{"compound": "germanium (100)-(2×1) whose dimers each hold one OH and one hydrogen, all OH on the same side of the row, after 0.8 OH per nm² are replaced by chlorine", "system": "1.28 nm² supercell", "method": "HSE06//r2SCAN+rVV10", "remark": "r2SCAN+rVV10 missed its lab check on level shifts", "change in the vacuum level from the unmodified surface, with potentials aligned deep in the slab [eV]": 0.29}